First-principles data

Hg1 Mg2 S4 Zn1 (space group P-4m2, #115) by HSE06 -> calculated band gap 2.7 eV
CaPb2SnTe4 (space group P4/mmm) by HSE06 -> calculated band gap 1.1 eV
In2Al2PAs3 (space group Fmm2) by HSE06 -> calculated band gap 1.7 eV
ZnAl2SnP4 (space group I-42m) by HSE06 -> calculated band gap 2.0 eV
Cd1 Pb1 Se2 (space group R-3m, #166), uniaxial ε_[0001] = +2%, ε⊥ = 0 by HSE06 -> calculated band gap 1.0 eV
Al1 B3 W8 (space group P422, #89) by LAK -> calculated band gap 0.0 eV
Al2 Ga1 P3 (space group P3m1, #156), uniaxial ε_[0001] = +3%, ε⊥ = 0 by HSE06@PBE -> calculated band gap 2.2 eV
Ga2 In3 N8 Sc3 (space group P2/m, #10), (010) biaxial strain, ε = +2.4% by GAM -> calculated band gap 1.0 eV